First-principles data

1. B12 Ba1 La1 (Fm$\bar{3}$m, no. 225): r²SCAN 2p-projected electron count per B site in the occupied bands 2.5, mean energy of the filled boron 2p states measured from the Fermi level -5.27 eV
2. AuIn7 (Fm-3m): r²SCAN 5d-projected electron count per Au site in the occupied bands 9.7, mean energy of the filled gold 5d states measured from the Fermi level -4.15 eV, 5s-projected electron count per In site in the occupied bands 1.3, mean energy of the filled indium 5s states measured from the Fermi level -4.55 eV, 5p-projected electron count per In site in the occupied bands 1.8, mean energy of the filled indium 5p states measured from the Fermi level -3.80 eV
3. Co1 Ir1 Si1 (P4/nmm, no. 129): r²SCAN 3d-projected electron count per Co site in the occupied bands 7.9, mean energy of the filled cobalt 3d states measured from the Fermi level -2.51 eV, 5d-projected electron count per Ir site in the occupied bands 8.1, mean energy of the filled iridium 5d states measured from the Fermi level -3.41 eV, 3p-projected electron count per Si site in the occupied bands 2.9, mean energy of the filled silicon 3p states measured from the Fermi level -5.05 eV
4. C12H12Cl4N2O4 (C2/c): HSE06 calculated bandgap 5.00 eV
5. Al1 Ga1 Ge1 Mg1 (Pm, no. 6): r²SCAN imaginary dielectric function ε$_2$ (interband only) at 3 eV 18, imaginary dielectric function ε$_2$ (interband only) at 5 eV 3.6
6. Ba1 P1 Sn1 (P4/nmm, no. 129): r2SCAN+rVV10 hyperbolic spectral bandwidth Δ(ħω) 0.57 eV, mean imaginary part of the interband dielectric function from 800 to 2500 nm 4.8
7. Cs1 Fe1 Lu1 S3 (Cmcm, no. 63): r2SCAN+rVV10 electron DOS mass m$_{de}$ 3.1 m₀, effective DOS N$_c$ (T = 300 K) 1.3e+20 per cm³, energy separation to the next conduction band of the same spin 0.00 eV, hole eff. mass 1.0 m₀, m$_{dh}$* 2.0 m₀, effective DOS N$_v$ (T = 300 K) 6.9e+19 per cm³
8. I5 K2 N1 O1 Ru1 (Pnma, no. 62): r2SCAN+rVV10 avg. Bader vol. (K) 23.6 Å3, avg. Bader vol. (Ru) 15.2 Å3, avg. Bader vol. (O) 15.8 Å3, avg. Bader vol. (N) 11.1 Å3, avg. Bader vol. (I) 47.3 Å3
9. Br6 In2 K1 Sm1 (R3, no. 146): r2SCAN+rVV10 shifted to the HSE06 gap (remark: 4f levels left out) energy at which direct absorption first reaches 1 per micrometre 4.14 eV, calculated optical absorption onset relative to E$_g$ 0.12 eV, energy at which direct absorption first reaches 10 per micrometre 4.17 eV, absorption coefficient at 589 nm from direct transitions 0.00 per μm, photovoltaic efficiency limit of a 0.5 μm film from direct optical transitions 0.0 %
10. Ag3 Ga2 Mg3 (P$\bar{6}$2m, no. 189): r²SCAN Re(ε) at 633 nm -13, ε″(633 nm) 23
11. In2 Ir1 Ni1 (P4/mmm, no. 123): r²SCAN Fermi-level density of states g(E$_F$) in the presence of SOC 0.32 per eV per atom
12. Ir1 Sr4 Zn1 (C2/c, no. 15): r²SCAN density of electronic states at ε$_F$ 0.61 per eV per atom